Calculated properties

monoclinic ZrO2 (space group P21/c), Nb on Zr's site next to Sr on Zr's site, charge 0, spin 1/2, about C1 symmetry, nucleus: Zr with 7 O at 2.03 to 2.25 Å, 3.12 Å from the atom with the most spin by r²SCAN on HSE06 geometries (remark: this charge is never the stable one) → ⁹¹Zr nuclear quadrupole coupling constant (NQCC) -24.2 MHz, integrated spin magnetization in the atom's Voronoi volume -0.004 electrons
HfZrO4 (space group Pc, monoclinic), Ti incorporated on the Hf sublattice neighboring F incorporated on the O sublattice (Ti_Hf–F_O), polar orthorhombic phase, Hf and Zr in alternate (001) planes, charge +2, spin 1/2, on the O site with 1 Hf and 2 Zr at a mean 2.11 Å, about C1 symmetry, nucleus: Zr with 7 O at 2.02 to 2.36 Å, 2.36 Å from the atom with the most spin by r²SCAN on HSE06 geometries (remark: not checked against measurements) → ⁹¹Zr nuclear quadrupole coupling constant (NQCC) -44.4 MHz